orthorhombic Si₂CN₄ [Aea2], Re(Si) | HSE | shortest Re–N separation, defect charge +2: 1.82 Å | displacement of Re from the lattice site in charge state +2: 0.11 Å | shortest Re–N separation, defect charge +1: 1.84 Å | displacement of Re from the lattice site in charge state +1: 0.21 Å | shortest Re–N separation, defect charge 0: 1.88 Å | displacement of Re from the lattice site in charge state 0: 0.27 Å